compound & symmetry & system & method & remark & result \\
\hline
zinc selenide & - & aluminum at the zinc position (AlZn), charge +1, atom: Se with 1 Al at 2.41 Å and 3 Zn at 2.51 Å, 2.4 Å from the defect & r2SCAN ΔSCF & such values missed their lab check, which had only other elements & Se 3d XPS chemical shift relative to the defect-free host 0.69 eV; initial-state Se 3d binding-energy shift with respect to the pristine crystal 0.65 eV; ΔE_B(Se 3d) due to final-state effects (vs. the pristine host) 0.04 eV \\
shorted metal-ferroelectric-metal structure of Pca2_1 Hf0.5Zr0.5O2(111) with Ru(0001) as top and bottom electrodes & - & 6 cation planes thick, ordered alloy, hcp Ru strained to fit the film, abrupt single-domain model, polarization counted from cubic fluorite, with In in place of all the outermost cations and 1/2 O removed for each outermost cation at its top interface, at the bottom electrode & LDA on r2SCAN+rVV10 geometries & the same calculation in r2SCAN+rVV10 missed its lab check; includes any change in the interface's bonding & change in the interfacial barrier E_C − E_F on ferroelectric switching (P away from minus toward the electrode) -0.10 eV \\
a regular Si-Si bond with added OH near the interface of SiO2 on Si(001) (model 2) & - & 1.9 Å into the Si from interface 1 & HSE06 & one site in one model; shallow levels aren't counted; a lower structure may be missing & stable charge q for E_V ≤ E_F ≤ E_C of Si 1 e \\
α-cristobalite SiO2(101) with 4.9 F per nm², then modified (O replaced by 2 F: 0.6 per nm²) & - & recoil ejection of SiF2 from the surface, 1.63 nm² cell, 0 K, initial velocity along the outward normal given to the whole SiF2 unit, which is anchored by 2 Si-O bonds and whose Si sits 1.00 Å below the top atom & r2SCAN & not checked against measurements & energy required to fully detach neutral SiF2 without re-optimisation of either fragment 10.56 eV \\
the reaction CH3CH2OH* → CH3CHOH* + H* on Ru(0001) precovered with 5.9 Cl per nm² & - & 1.02 nm² cell & RPBE//rev-vdW-DF2 & not checked against measurements & reaction energy at infinite separation of the adsorbed species 0.78 eV \\
AlN(10-10) surface with every topmost Al capped by one NH2 and every topmost N by one H & - & C atom (bonded to 3 H and In; one of 3 alike) of intact adsorbed InMe3, surface coverage 1.08 nm⁻² & PBEsol ΔSCF on r2SCAN+rVV10 geometries & not checked against measurements & C 1s CLS (ref.: C bonded to 3 H and In in InMe3 gas) -1.92 eV \\
β-phase Si3N4 (0001) surface with areal densities of 6.0 NH2/nm² and 6.0 NH/nm² & - & band of the antisymmetric N-H stretch of NH2 bonded to Hf (2 modes per cell) at the reacting site after the step N-Hf(NH2)(NEtMe)2* + NH3 → N-Hf(NH2)2(NEtMe)* + HNEtMe (earlier: Hf(NEtMe)4 binds at N-H and loses NEtMe as HNEtMe, then NH3 replaces the grafted group's NEtMe with NH2, releasing HNEtMe), computational cell 1.5 nm² in area & rev-vdW-DF2 & the product may have lower forms & mean internuclear distance r of the bonds taking part in the stretch 1.022 Å \\
B adatom on the Mo(110) surface with an initial B areal density of 24.0 nm⁻² & - & slab area 1.75 × 10⁻¹⁴ cm² per cell & RPBE//rev-vdW-DF2 & the same calculation in rev-vdW-DF2 missed its lab check on clean surfaces; the search may have missed a lower arrangement of the layer; the clean surface's cell may differ in width & weakening of adsorption relative to the clean surface (positive if weaker) -1.03 eV \\
MgAl2O4 spinel & Fd-3m & interstitial Ta & HSE06 & a lower state may be missing; spin-orbit coupling matters here, and is left out; less sure for a partly filled d or f shell; a charge may not be stable; the host's gap may be too narrow; this method missed its lab check & charge-state transition level (-/2-) referenced to the VBM 7.16 eV; charge-state transition level (-/2-) under the CBM 0.03 eV \\
gas-phase dissociative electron attachment e⁻ + Ti(OtBu)4 → Ti(OtBu)3 + OtBu⁻ & - & - & B2GP-PLYP-D3(BJ)//ωB97X-D3(BJ) & not checked against measurements & 0 K thermochemical limit for the reaction 2.63 eV \\
amorphous Ga-Zn oxide (Ga:Zn = 1:2) & - & O atom (neighbours Zn at 1.95 Å (which has 4 O), Zn at 2.00 Å (4 O), Ga at 2.04 Å (4 O), Zn at 2.05 Å (4 O); 2.57 Å from the defect) at interstitial H (charge -1; as H on metal; nearest metals Ga at 1.7 Å, Zn at 1.7 Å, Ga at 2.6 Å, Zn at 2.9 Å and Zn at 3.3 Å) & LAK on r2SCAN geometries & such values missed their lab check; a learned potential made the glass; usually not the lowest form at this charge & ¹⁷O quadrupole coupling constant (C_Q) 2.81 MHz; η_Q 0.35 \\
Pt_5 cluster on monolayer MoSe2 & - & lowest-energy geometry found, no chemical reaction with the support & r2SCAN+rVV10 & this method missed its lab check & per-atom dissociation energy of the supported cluster into isolated adatoms 0.96 eV; dissociation energy for loss of one atom as an isolated adatom 1.17 eV; per-atom energy with the bulk metal as zero 2.18 eV; binding energy per atom relative to free atoms (positive = bound) 3.93 eV; energy to split into supported clusters of 3 and 2 atoms 2.86 eV \\
short-circuited Rh(111)/Hf0.5Zr0.5O2(111)/Rh(111) capacitor with the film in the ferroelectric Pca2_1 phase & - & 6 cation planes thick, ordered alloy, fcc Rh strained to fit the film, abrupt single-domain model, polarization counted from cubic fluorite, with 1/2 O added for each outermost cation at its top interface, polarized away from the top interface, planes counted from the interface that the polarization points away from & r2SCAN+rVV10 & not checked against measurements & mean net Bader charge on the cations of cation layer 1 2.65 e; mean net Bader charge on the cations of cation layer 2 2.68 e; mean net Bader charge on the cations of cation layer 3 2.68 e; mean net Bader charge on the cations of cation layer 4 2.67 e; mean net Bader charge on the cations of cation layer 5 2.67 e; mean net Bader charge on the cations of cation layer 6 2.55 e \\
gallium arsenide & - & platinum at the gallium position (PtGa), energetically preferred configuration in each charge state & HSE06 & the spin is unsure & charge-state transition level (0/-) referenced to the VBM 0.70 eV; linear pressure coefficient of ε(0/-1) − E_VBM -2 meV/GPa; shift per unit pressure of the (0/-1) trap depth measured from the conduction band edge, E_C − E_T 119 meV/GPa \\
SiCl2OC(CH3)(CHC(CH3)(O)) adsorbed on Co/Si-terminated CoSi2(110) & - & - & rev-vdW-DF2 & - & longest carbon-oxygen bond length in the adsorbate 1.50 Å; O–Si bond length in the adsorbate 1.80 Å; Si–Cl bond length in the adsorbate 2.10 Å \\
m-zirconia & - & cobalt at the zirconium position (CoZr), charge +1, spin 2, about C1 symmetry, nucleus: Zr with 7 O at 2.04 to 2.28 Å, 3.15 Å from the atom with the most spin & r2SCAN on HSE06 geometries & hardly checked against measurements for such a metal; a lower, rearranged state exists; the ground state is unsure; the isotropic part is numerically unsure by about 3 MHz; the isotropic part lacks core polarization; in a test radical the isotropic part was over 25% off the all-electron value & isotropic ⁹¹Zr HFCC -2.58 MHz \\
carbon on the oxygen site with added fluorine near the interface of a-HfO2 on a-InGaZnO4 & - & at a depth of 0.9 Å in amorphous InGaZnO4 from interface 1 & r2SCAN & one site in one model; includes a wider rearrangement of the stack; its depth differs with its charge; an unsure charge correction; not checked against measurements & fluorine binding energy (positive when bound, relative to the free atom) for E_F at the top of the valence band of amorphous InGaZnO4 4.54 eV; binding energy with respect to atomic F (positive = exothermic binding) at E_F = E_V + E_g/2 of amorphous InGaZnO4 5.30 eV \\
InGaZnO4 (amorphous, surface OH: 6.9 nm⁻²) & - & band of the antisymmetric deformation of CH3 bonded to C (6 modes per cell) at the reacting site after the step O-H* + Si(OEt)4 → O-Si(OEt)3* + EtOH, computational cell 1.2 nm² in area & r2SCAN+rVV10 & such values missed their lab check in r2SCAN+rVV10; one small patch, and a learned potential made the glass; the product may have lower forms & intensity-weighted mean harmonic frequency 1473 cm-1; ν̃_harm with H replaced by ²H 1056 cm-1 \\
solution-phase (water) cleavage of Si-H in cluster SiH(GeH3)2-H representing SiGe, by H2O aided by H3PO4 & - & direct reaction in 1 M etchant without forming an adduct, 3 extra explicit solvent waters & ωB97M-V/C-PCM//B3LYP-D4 & this method missed its lab check & ΔG(separated reactants → reactant complex) at 25 °C 37.3 kJ/mol; Gibbs free energy of activation for Si–O bond formation, Si–H bond cleavage and 4 H transfers at 25 °C relative to the separated reactants 149.0 kJ/mol; Gibbs energy ΔG of the post-reactive complex relative to the reactants at infinite separation (25 °C) -18.6 kJ/mol \\
3C-SiC & F-43m & Cd on C's site, charge +1, 3 unpaired electrons & r2SCAN + T-matrix & not checked against measurements; the defect's scattering is probably a little low; a charged defect's resonance can depend on the cell's size; leaves out scattering by the defect's spin or reorientation & lowest resonance frequency of phonon scattering from scattering phase shifts, sharp and broad resonances alike 2.8 THz \\
ordered Hf0.5Zr0.5O2 & Pc & carbon at the oxygen position (CO), O site, CN = 2 Hf + 2 Zr, ⟨d⟩ = 2.19 Å, M = 1 μB (q = +3) and 0 μB (q = +2) & HISS & it has rearranged away from the named sites; this method missed its lab check & charge-state transition level (3+/2+) referenced to the VBM 3.59 eV; charge-state transition level (3+/2+) under the CBM 2.91 eV \\
hexagonal AlNTi2 & P63/mmc & carbon diffusing interstitially, at the energy minimum C displaces one N atom and sits on its lattice site & PBEsol on rescaled r2SCAN geometries & not checked against measurements; the lowest interstitial has a host atom off its site, which may take a high barrier to reach; in the undisturbed crystal it would dissolve less, bind to vacancies more strongly and perhaps move faster; reaching this path from the most stable site may cost more & migration energy for three-dimensional diffusion excluding zero-point energy 4.42 eV; energy barrier to diffusion in 3D with zero-point vibrational energy from r2SCAN 4.39 eV \\
bixbyite In2O3 & Ia-3 & Sc migration by the vacancy mechanism, path: the lowest for long-range travel, on In's site, paired with a vacancy of In, charge -3 & PBEsol & a rival form or path lies close; not checked against measurements & pressure derivative of the migration barrier, dE_m/dP 1.7 Å3; lowest slope of migration energy vs. tensile biaxial strain in the (001) plane among hop orientations -105 meV/%; biaxial strain sensitivity of the activation energy for migration, (001) plane, tension positive, signed maximum over orientations 109 meV/%; lowest (signed) strain coefficient of the migration energy among orientations, under uniaxial tension along [110] -39 meV/%; largest (most positive) strain coefficient of the migration energy among orientations, under uniaxial tension along [110] 60 meV/% \\
single O atom adsorbed on monolayer 1T-HfS2 & - & - & HSE06+D3(BJ)//r2SCAN+rVV10 & not checked against measurements; the adatom is metastable, as it's lower once it enters or rearranges the surface & ΔE_ads from the free atom (negative = exothermic) -3.511 eV \\